{"compound": "Cd2SSe", "space_group": "P4/nmm", "system": "(1 0 0)-oriented surface, 10.0 Å film", "method": "r2SCAN meta-GGA", "conduction band minimum below the vacuum level [eV]": 4.7}